Simulation summary

crystal  case  functional  remark  result
gaseous SeI4  name: selenium tetraiodide  B2GP-PLYP-D3(BJ)//ωB97X-D3(BJ)  not checked against measurements  first vertical ionization energy 8.30 eV; AIE (cation rearranges) 7.62 eV; EA_ad (rearranged anion structure) 3.78 eV
bare (111) face of copper  reaction [C4H9S]* + AlCl3 → Cl* + [C4H9S]AlCl2 at a full inhibitor layer of butanethiol (bound by BuSH → C4H9S* + ½ H2; 6.1 per nm²), 1.48 nm² cell  r2SCAN+rVV10  not checked against measurements  E_TS − E(separated reactants) 1.62 eV; reaction barrier from the adsorbed state 2.03 eV; energy of the adsorbed products relative to the separated reactants 1.48 eV; net reaction energy with reactants and products at infinite separation 1.16 eV
polar orthorhombic (Pca21) ZrO2 with Al on 6.25% of the cation sites, compensating vacancies on 1.56% of the O sites and uncompensated vacancies on 1.56% of the O sites  stress-free, one quasi-random Zr30Al2O62 cell, lowest unconstrained path found for polarization reversal in 32 formula units  r2SCAN+rVV10  not checked against measurements; the saddle is unconfirmed; a path that begins at a vacancy wasn't tried  ΔE_sw (switching barrier) 65.6 meV per formula unit
dissociative electron capture by gaseous ZrCl(OH) to give Zr(OH) + Cl⁻  -  PBE0-D3(BJ)//ωB97X-D3(BJ)  not checked against measurements; a ground state's spin is unsure  thermochemical threshold at 0 K 1.85 eV